DFT results

amorphous InGaZnO4 (cooled at 270 K/ps), Zn atom (bonded to 5 O at 1.95 to 2.14 Å), defect-free, quenched sample 7; LAK on r2SCAN geometries (remark: such values missed their lab check; a learned potential made the glass); ⁶⁷Zn quadrupole coupling constant (C_Q): -6.7 MHz
amorphous In-Ga-Zn oxide (In:Ga:Zn = 1:1:2), Zn atom (bonded to 4 O; 3.95 Å from the defect) at interstitial H (charge -1; as H on metal; nearest metals In at 1.8 Å, In at 2.0 Å, In at 2.9 Å, Zn at 3.0 Å and Zn at 3.0 Å); HSE06 on r2SCAN geometries (remark: such values missed their lab check; a learned potential made the glass; usually not the lowest form at this charge; includes a lasting rearrangement of the glass); ⁶⁷Zn quadrupole coupling constant (C_Q): -23.5 MHz